When hexagonal CsEuTe₂ in P6₃/mmc (uniaxial [0001] strain of +2.4%, laterally clamped) is calculated with PBEsol+SOC, the density of states within about 0.2 eV of the Fermi level is 1.432 states/eV per atom, the largest spin moment on one atom is 6.321 μB and the largest orbital moment on one atom, in size is 0.627 μB.
We ran SevenNet-0 (machine-learned potential) on cubic Cs₂RbRhO₆ in Fm3̄m (biaxially strained by +1% in the (001) plane) and found that its energy relative to the unstrained cell is 0.611 meV/atom and its mean in-plane stress, positive in tension is 0.446 GPa.
When trigonal ordered GaTe₀.₅Se₀.₅ in P3m1 is calculated with rev-vdW-DF2, the volume is 27.7 Å³ per atom.
We ran DFT-HSE06 on orthorhombic Mg₂Pb₃Se₃S₂ in Imm2 (uniaxially strained by +1.5% along [100]) and found that its calculated smallest direct gap is 1.485 eV, its energy relative to the unstrained cell is 1.263 meV/atom and its uniaxial stress, positive in tension is 1.166 GPa.
When trigonal InCu₅ in P3̄m1 is calculated with TM, the density of states within about 0.2 eV of the Fermi level is 0.286 states/eV per atom.
We ran WC on NaCaLuF6 in P3 (remark: doubtful) and found that its hole mass (harmonic mean over directions) is 6.648 m_e.
We ran MS1 on trigonal PdNi₆Ag₂In₃ in P3m1 (in the unit cell of PdNi₆Cu₂In₃) and found that its density of states within about 0.4 eV of the Fermi level is 0.699 states/eV per atom.
We ran PET-MAD-S 1.6 (machine-learned potential) on monoclinic In₃Ga₄P₆As in Cm (biaxially strained by -2.25% in the (100) plane) and found that its energy relative to the unstrained cell is 10.29 meV/atom and its mean in-plane stress, positive in tension is -3.301 GPa.